With HSE06+D3(BJ), we obtain for TaSnPt$_2$Se$_8$ [Pm] (remark: doubtful: it includes the strain energy of another functional's geometry) a formation energy per atom of -0.49 eV/atom.
Calculations on a neutral vacant Cu site (Va$_{Cu}$) in Pt$_2$CuIn [I4/mmm] (32-atom cell, from the pure elements) with r2SCAN+SOC yield a formation energy of 0.68 eV.
Calculations on a Co atom occupying an Au lattice site (Co$_{Au}$) in TiAu$_4$ [C2/m] (1 in 24) with DFT-r2SCAN yield a cell length a of 9.179 Å, a b-axis lattice constant of 3.938 Å, a lattice constant c of 6.523 Å, an average bond length at the dopant site (12 nearest neighbors) of 2.815 Å and a volumetric strain based on volume per atom of -1.344 %.
With DFT-PBEsol, we obtain for AgGaS$_2$O$_8$ [C2/m] a K$_0$ of 46 GPa.